With vdW-DF-cx, we obtain for ordered NiAl1.5In1.5 in P2/m (remark: doubtful: the cell and its end members may not have kept one structure) an energy of mixing from NiAl3 and NiIn3 in the R-3m structure of 100.6 meV/atom.